{"formula": "short-circuited TiN(111)/Hf0.5Zr0.5O2(001)/TiN(111) capacitor with a polar Pca2_1 film and Ti-terminated electrodes", "case": "8 cation planes thick, ordered alloy, rock-salt TiN strained to fit the film, abrupt single-domain model, polarization counted from cubic fluorite, with La in place of all the outermost cations and 1/2 O removed for each outermost cation at its top interface, polarized toward the top interface, at the interface that the polarization points toward", "xc": "r2SCAN+rVV10", "remark": "not checked against measurements; the film reconstructed here", "areal density of contacts from the film's O to the electrode's Ti [per nm²]": 11.4, "shortest length of contacts from the film's O to the electrode's Ti [Å]": 2.04, "mean length of contacts from the film's O to the electrode's Ti [Å]": 2.14, "areal density of contacts from the film's La to the electrode's Ti [per nm²]": 30.3, "shortest length of contacts from the film's La to the electrode's Ti [Å]": 3.15, "mean length of contacts from the film's La to the electrode's Ti [Å]": 3.70}
{"formula": "short-circuited TiN(111)/HfO2(001)/TiN(111) capacitor with a polar Pca2_1 film and Ti-terminated electrodes", "case": "8 cation planes thick, rock-salt TiN strained to fit the film, abrupt single-domain model, polarization counted from cubic fluorite, with 1/2 O removed and 1/2 N added for each outermost cation at its top interface, polarized away from the top interface, at the interface that the polarization points toward", "xc": "r2SCAN+rVV10", "remark": "not checked against measurements", "areal density of contacts from the film's O to the electrode's Ti [per nm²]": 12.7, "shortest length of contacts from the film's O to the electrode's Ti [Å]": 1.97, "mean length of contacts from the film's O to the electrode's Ti [Å]": 2.12, "areal density of contacts from the film's Hf to the electrode's Ti [per nm²]": 28.0, "shortest length of contacts from the film's Hf to the electrode's Ti [Å]": 2.85, "mean length of contacts from the film's Hf to the electrode's Ti [Å]": 3.30}
{"formula": "shorted capacitor of polar (Pca21) Hf0.5Zr0.5O2 (001) on Ti-ended TiN(111) and under Ta(110)", "case": "8 cation planes thick, ordered alloy, rock-salt TiN and bcc Ta strained to fit the film, abrupt single-domain model, polarization counted from cubic fluorite, polarized toward the top interface, at the interface that the polarization points away from", "xc": "r2SCAN+rVV10", "remark": "not checked against measurements", "areal density of contacts from the film's O to the electrode's Ti [per nm²]": 22.7, "shortest length of contacts from the film's O to the electrode's Ti [Å]": 2.08, "mean length of contacts from the film's O to the electrode's Ti [Å]": 2.15, "areal density of contacts from the film's Zr to the electrode's Ti [per nm²]": 12.6, "shortest length of contacts from the film's Zr to the electrode's Ti [Å]": 2.93, "mean length of contacts from the film's Zr to the electrode's Ti [Å]": 3.43}